Simulation summary

[MS2] RbCu2AgTeSe [Cm] (remark: doubtful: it includes the strain energy of another functional's geometry): energy of mixing from RbCu3TeSe and RbAg3TeSe in the P3m1 structure = -6.41 meV/atom